Formula	Functional	Rh–C distance in the transition state, breaking bond [Å]	Modulus of the imaginary harmonic frequency of the transition structure on a rigid slab [cm-1]	net charge on the adsorbate at the saddle point (Bader partitioning) [e]	Zero-point vibrational energy correction to the forward reaction barrier [eV]
the reaction Rh(CH3)(CO)2* → Rh(CO)2* + CH3* on Rh(100)	rev-vdW-DF2	2.76	95	-0.45	-0.02